Calculated properties

At the r²SCAN level, LuScO3 [P63cm] (temperature: 600 K) shows a lattice thermal conductivity (κ_l) along [100] of 5.0 W/m·K, a lattice thermal conductivity along the b axis of 5.0 W/m·K and a κ_L along c of 4.3 W/m·K.
At the r²SCAN and r²SCAN+rVV10 level, YAgTeS [R-3m] shows an ε_s of 16.5.
According to HSE06 + spin-orbit coupling, electrons in RbKS [Pnma] has an absolute Seebeck coefficient S(T = 900 K) at doping level N = 1e+18 cm⁻³ of -489 μV K⁻¹, an absolute Seebeck coefficient S(T = 900 K) at doping level N = 1e+19 cm⁻³ of -294 μV K⁻¹ and an absolute Seebeck coefficient S(T = 900 K) at doping level N = 1e+20 cm⁻³ of -122 μV K⁻¹.
At the r²SCAN+rVV10 level, Ag2HgI4 [I-4] shows a square root of the c-axis mean-square displacement (MSD) of Ag at 298 K of 0.245 Å, an rms thermal displacement of Ag atoms normal to the c axis at 298 K of 0.236 Å, a square root of the c-axis mean-square displacement (MSD) of Hg at 298 K of 0.204 Å, an rms thermal displacement of Hg atoms normal to the c axis at 298 K of 0.214 Å, a square root of the c-axis mean-square displacement (MSD) of I at 298 K of 0.185 Å and an rms thermal displacement of I atoms normal to the c axis at 298 K of 0.191 Å.
According to r²SCAN + spin-orbit coupling, CsS3 [P-1] has a σ/τ in the direction of maximum conductivity at zero doping and T = 900 K of 0.00012 ×10¹⁸ per Ω m s, an undoped conductivity-to-relaxation-time ratio in the second most conductive principal direction at 900 K of 6.9e-05 ×10¹⁸ per Ω m s and a σ/τ (no doping, third principal direction, T = 900 K) of 4.1e-05 ×10¹⁸ per Ω m s.
According to r²SCAN+rVV10, CaZn2Sb2 [P-3m1] (at 300 K) has a phonon frequency below which 50% of the heat is carried of 40 cm⁻¹ and a phonon frequency below which 90% of the heat is carried of 89 cm⁻¹.
At the r²SCAN level, ordered Ga0.25Al0.75P [P-43m] shows a maximum e_33 over all directions of 0.04 C/m², a maximum longitudinal piezoelectric strain coefficient of 0.3 pC/N, a maximum shear piezoelectric charge constant of 0.5 pC/N, an abs(d_h) of 0.0 pC/N, a longitudinal g_max of 3.0 mV m/N and a maximum thickness-mode electromechanical coupling coefficient k_t² of 0.0 %.
According to r²SCAN and r²SCAN+rVV10, MgIn2Te4 [I-4] (remark: signs depend on the cell's orientation) has a clamped-ion electro-optic coefficient r63 of -4.99 pm/V, a clamped-ion electro-optic coefficient r41 of -4.87 pm/V, a clamped-ion electro-optic coefficient r51 of 0.82 pm/V and a clamped-ion electro-optic coefficient r13 of 0.84 pm/V.
According to r²SCAN+rVV10, ZnInAlTe2Se2 [P1] has a heat capacity per unit mass at constant volume and 298 K of 0.266 J/(g K).
At the r²SCAN + spin-orbit coupling level, electrons in ordered Sr0.8Ca0.2S [I4/mmm] shows an absolute Seebeck coefficient S(T = 300 K) at doping level N = 1e+18 cm⁻³ of -501 μV K⁻¹, an absolute Seebeck coefficient S(T = 300 K) at doping level N = 1e+19 cm⁻³ of -305 μV K⁻¹, an absolute Seebeck coefficient S(T = 300 K) at doping level N = 1e+20 cm⁻³ of -122 μV K⁻¹ and an absolute Seebeck coefficient S(T = 300 K) at doping level N = 1e+21 cm⁻³ of -31 μV K⁻¹.
According to r²SCAN + spin-orbit coupling, holes in Al2GeTe4 [I-4] (remark: The undoped crystal's own electrons and holes change the coefficient by 10 μV/K or more up to 10¹⁸ per cm³ at 600 K and up to 10¹⁹ at 900 K, and the second set's often at heavier doping and lower temperature too. Those values hang on the gap, and on giving electrons and holes the same relaxation time. r2SCAN usually makes a gap too narrow. HSE06 gives these bands a gap of 0.88 eV) has a maximum PF/τ at 300 K of 19 ×10¹⁰ W/(m K² s), a maximum PF/τ at 600 K of 38 ×10¹⁰ W/(m K² s) and a maximum PF/τ at 900 K of 52 ×10¹⁰ W/(m K² s).
At the r²SCAN level, orthorhombic InVO4 (temperature: 300 K) shows a lattice thermal conductivity κ_L of 12 W/m·K, an isotopically pure lattice thermal conductivity of 12 W/m·K, a phonon thermal conductivity κ_ph in grains of size 100 nm of 6.2 W/m·K, a lattice thermal diffusivity (D_lat) of 5.2 mm²/s, a constant-volume heat capacity of 2.25 MJ/(m³ K) and a heat-capacity-weighted mean anharmonic linewidth relative to frequency (%) of 1.5.
At the r²SCAN level, pyrochlore La2Sn2O7 (temperature: 300 K) shows a cubic-to-harmonic force ratio in percent at classical thermal displacements of 14, a four-phonon percentage of the total scattering rate of heat-carrying phonons of 5 and an off-diagonal contribution to lattice thermal conductivity in percent of 6.
At the r²SCAN and HSE06 level, GdY15O24 [C2] (remark: signs depend on the cell's orientation) shows a piezoelectric strain tensor component d34 of 0.1 pC/N and a piezoelectric strain tensor component d36 of 0.0 pC/N.
At the r²SCAN level, YMoN3 [Cmcm] (temperature: 600 K) shows a cutoff frequency for 50% of the phonon heat transport in 100 nm grains of 112 cm⁻¹ and a cutoff frequency for 90% of the phonon heat transport in 100 nm grains of 515 cm⁻¹.
According to r²SCAN, CuMg(SO4)2 [P21/c] (at 300 K) has a phonon frequency below which 50% of the heat is carried of 63 cm⁻¹ and a phonon frequency below which 90% of the heat is carried of 192 cm⁻¹.